Computed values

PBEsol gives CoFe6Pd5(001) (space group Immm, no. 71) (5.6 Å film) an E_surf of 2.1 J m⁻².
PBEsol predicts that MgN2Zr(101) (space group I41/amd, no. 141) (16.0 Å film) has an electron affinity χ of 3.3 eV.
mBEEF predicts that a neutral P vacancy (site 3 of 3) in ordered InP0.375Sb0.625 (space group R3m, no. 160) (48-atom cell, from the pure elements) (remark: doubtful: it includes the strain energy of another functional's geometry) has a formation energy of 2.5 eV.
PBEsol gives ordered Mg0.2Cd0.8Se0.4Te0.6 (space group R3m, no. 160) (remark: without LO-TO splitting) a highest-frequency Γ mode without LO–TO splitting of 272 cm-1.
HSE06 gives a neutral P vacancy in PPd8Zn2 (space group P4/mmm, no. 123) (44-atom cell, from the pure elements) (remark: doubtful: it includes the strain energy of another functional's geometry) a formation energy of 4.1 eV.
PBEsol predicts that the (101) surface of LaTeSe2O (space group P4/nmm) (7.9 Å film) has an electron affinity χ of 4.0 eV.
vdW-DF-C09 predicts that the (11-20) surface of BaGaAl (space group P-6m2) (8.9 Å film) has a work function Φ of 2.5 eV.
PET-OMAD-S (machine-learned potential) gives CNTaW (space group P-6m2, no. 187) a bulk modulus K of 336 GPa.
TASK gives Co3Mn2Si (space group Cmmm, no. 65) a magnetization M of 1.6 μB per atom.
r2SCAN+SOC predicts that AgW(100) (space group Cmme, no. 67) (9.4 Å film) has an E_surf of 2.0 J m⁻².
HSE06 gives CSnTi3(100) (space group P4/mbm, no. 127) (8.9 Å film) (remark: doubtful: it includes the strain energy of another functional's geometry) an E_surf of 2.1 J m⁻².
PET-OMAD-S (machine-learned potential) gives ordered CsI1.5Br0.5 (space group Cm, no. 8) (remark: doubtful: the cell and its end members may not have kept one structure) an energy relative to the composition-weighted average of CsBr2 and CsI2 in their C2/m forms of -17.63 meV atom⁻¹.
r2SCAN gives Co substituting for Sn in NiAs-type CuSn (1 in 16) an average DOS within approximately ±0.4 eV of the Fermi level of 0.336 states/eV per atom, a spin polarisation in the vicinity of the Fermi level of -11.41 %, a net spin magnetization integrated over the cell of 2.088 Bohr magnetons and a largest single-site spin moment (m_max) of 2.164 Bohr magnetons.
r2SCAN gives Na substituting for Y in thortveitite-type O7Si2Y2 (1 in 6) a net spin magnetization integrated over the cell of 2 Bohr magnetons and a largest single-site spin moment (m_max) of 0.296 Bohr magnetons.
PBEsol gives Ni substituting for Si in η-Fe5Si3 (1 in 12) an average DOS within approximately ±0.4 eV of the Fermi level of 0.892 states/eV per atom, a spin polarisation in the vicinity of the Fermi level of -33.90 %, a net spin magnetization integrated over the cell of 32.34 Bohr magnetons and a largest single-site spin moment (m_max) of 2.248 Bohr magnetons.
SCAN predicts that S substituting for B in AlB2-type B2Zr (1 in 16) (remark: doubtful: it includes the strain energy of another functional's geometry) has an energy of substitution of 4.1 eV.
r2SCAN predicts that AuCsO (space group I4/mmm, no. 139) has an enthalpy of formation of -1.0 eV/atom.
PBEsol gives IrPdSi2(010) (space group P21/m, no. 11) (7.0 Å film) an average DOS within approximately ±0.2 eV of the Fermi level of 0.480 states/eV per atom.
PBEsol gives Al3Co2Pd (space group P4/mmm, no. 123) a computed E_g of 0.0 eV.
MACE-MPA-0 (machine-learned potential) predicts that CrFe4Ir4 (space group I4/mmm, no. 139) has a C44 of 153.2 GPa, a largest normal-mode wavenumber at the simulation cell's Brillouin-zone center of 217.9 cm-1, a Voigt-Reuss-Hill Poisson ratio ν_VRH of 0.269, a speed of sound (longitudinal, polycrystalline) of 4.891 km/s, a transverse sound velocity v_t of the polycrystalline aggregate of 2.751 km/s and a Θ_D (elastic) of 386.0 K.
PBEsol gives ordered Hg0.5Zn0.5Se(110) (space group I-42d, no. 122) (8.3 Å film) a computed E_g of 1.1 eV.
r2SCANh gives Be substituting for Si in β-cristobalite SiO2 (space group I-42d) (1 in 16) a computed maximum gap around the Fermi energy of 5.130 eV, a computed energy gap between occupied and unoccupied states of 1.895 eV, a net spin magnetization integrated over the cell of 2 Bohr magnetons and a largest single-site spin moment (m_max) of 0.406 Bohr magnetons. Experimentally, undoped SiO2 (amorphous, fused silica) has a band gap of 8.9 eV.
PBEsol predicts that Al4PdY5 (space group P4/mmm, no. 123) has a bulk modulus K of 72 GPa.
HSE06+D3 predicts that a two-dimensional crystal of HfSe3 (space group P21/m, no. 11) (3 layers) has an IP of 5.8 eV.